Simulation summary

PBEsol ΔSCF on HSE06+D3(BJ) geometries predicts that a W atom (bonded to 1 H at 1.86 Å and 5 Se at 2.50 to 2.53 Å; bonded to the added H; 3.1 Å into the monolayer WSe2 from the other interface) at a Se vacancy with added 2 H (charge -1; spin moment 1 μB; 2.0 Å into the monolayer WSe2 from the interface) in a stack of 1L WSe2 covered by amorphous HfO2 (remark: atoms' shifts narrowly missed their lab check; one small model of the interface) has an initial-state term of ΔEB(W 4f) relative to the same atom in the defect-free model of -0.56 eV and a screening part of the defect-induced W 4f core-level shift (same atom, with vs. without the defect) of 0.01 eV.